Crystal  Case  Theory  Remark  Result
SiCl2N(CH3)2(ads) on Si-terminated WSi2(112), tetragonal phase  -  r2SCAN+rVV10//rev-vdW-DF2  the same calculation in rev-vdW-DF2 missed its lab check  formation energy w.r.t. CH4(g), NH3(g), SiH4(g), HCl(g) and H2(g) -2.03 eV
formation of 2 phosphorus adatoms from adsorbed P2 on silicon-terminated IrSi(011) in the b < a < c cell setting  -  harmonic transition-state theory on rev-vdW-DF2  this method missed its lab check on barriers  log10(k1/s⁻¹), forward step, T = 200 °C 4.0; log10(k1/s⁻¹), forward step, T = 300 °C 5.5; log10(k1/s⁻¹), forward step, T = 400 °C 6.6; lg(k_rev/s⁻¹) at 300 °C, site-normalised, unit coverages 10.1
CHCHCCH2O(ads) → CCHCCH2O(ads) + H(ads) on the Ru(10-11) surface  -  optB88-vdW//rev-vdW-DF2  the same calculation in rev-vdW-DF2 missed its lab check  energy barrier for the surface reaction from the adsorbed initial state 0.80 eV
Zn on Al's site near the interface of amorphous Al2O3 on amorphous InGaZn4O7  0.4 Å into the amorphous InGaZn4O7 from interface 1, at a site bonded to 5 O, Fermi level at the VBM of amorphous InGaZn4O7, against hcp Zn and fcc Al  HISS  one site in one model; a hybrid's energy for a metal is a doubtful reference; not checked against measurements  defect formation energy in charge state 0 5.86 eV; defect formation energy in charge state -1 6.91 eV